DFT results

1. Mg2AgZn2Hg (C2/m): PET-OMat-S (machine-learned potential) mean atomic volume 19 Å3/atom
2. Y₂Zn₃Al intermetallic (Cm): DFT-HSE06 mean atomic volume 21 Å3/atom
3. Ag₂CdSiS₂Te₂ (Fmm2): DFT-HSE06 mean atomic volume 27 Å3/atom
4. ordered ZnSe₀.₅Te₀.₅ (R3m): rVV10 mean atomic volume 30 Å3/atom